DFT results

Q: What does transition-state theory on r²SCAN+rVV10 give for the reaction [C4H10O3P]* + Ru(PhEt)(Et-chd) → [C4H10O3P]Ru(PhEt)* + Et-chd (Ru(PhEt)(Et-chd) = (1-ethyl-1,4-cyclohexadiene)(ethylbenzene)ruthenium) at a full inhibitor layer of butylphosphonic acid (bound by BuPO3H2 → PC4H10O3* + ½ H2; 5.6 per nm²), less one molecule per cell, on bare TiN(100) (1.78 nm² cell, gas at 10 Pa) (remark: not checked against measurements; from a constrained structure, not a true saddle; with estimated vibrations)?
A: The base-10 logarithm of the reactive sticking coefficient, 250 °C is -56.2.

Task: estimate the transition-state theory on optB88-vdW//r²SCAN+rVV10 result for the reaction N-H* + TaCl5 → N-TaCl4* + HCl on amorphous Si3N4 with 4.3×10¹⁴ cm⁻² NH2 and 4.3×10¹⁴ cm⁻² NH (1.16 nm² cell, gas at 10 Pa) (remark: r2SCAN+rVV10 missed its lab check on sticking probabilities; its edge-sharing tetrahedra may be unusually reactive; one patch of a glass that a learned potential made; the slab has a lower form).
Answer: base-10 logarithm of the reactive sticking coefficient, 250 °C 0.0

Q: What does transition-state theory on optB88-vdW//r²SCAN+rVV10 give for the reaction MoCl5 → MoCl4* + Cl* at a full inhibitor layer of trichloro(propyl)silane (bound by Si(nPr)Cl3 → SiC3H7* + 3 Cl*; 1.3 per nm²) on clean (110) facet of W (1.48 nm² cell, gas at 10 Pa) (remark: not checked against measurements; from a constrained structure, not a true saddle; the inhibitors move aside, over an unknown barrier; with estimated vibrations)?
A: The base-10 logarithm of the reactive sticking coefficient, 400 °C is 0.0.

Q: What does transition-state theory on r²SCAN+rVV10 give for the reaction Si(nPr)(OMe)3 → SiC5H13O2* + CH2O* + H* (in which further bonds part too; Si(nPr)(OMe)3 = trimethoxy(propyl)silane) on bare Mo(110) (1.12 nm² cell, gas at 10 Pa) (remark: this method missed its lab check on sticking probabilities; with estimated vibrations)?
A: The base-10 logarithm of the reactive sticking coefficient, 250 °C is 0.0.

Q: What does transition-state theory on r²SCAN+rVV10 give for the reaction O-H* + Mo(NtBu)2(NMe2)2 → O-Mo(NtBu)2(NMe2)* + HNMe2 (Mo(NtBu)2(NMe2)2 = bis(tert-butylimido)bis(dimethylamido)molybdenum) at a full inhibitor layer of (dimethylamino)trimethylsilane (bound by SiMe3(NMe2) + H* → SiC3H9* + C2H7N; 2.7 per nm²), less one molecule per cell, on a-Al2O3 with an OH site density of 7.2 sites/nm² (1.11 nm² cell, gas at 10 Pa) (remark: not checked against measurements; from a constrained structure, not a true saddle; one patch of a glass that a learned potential made; the slab has a lower form; the true top may be higher; with estimated vibrations)?
A: The base-10 logarithm of the reactive sticking coefficient, 250 °C is -7.0.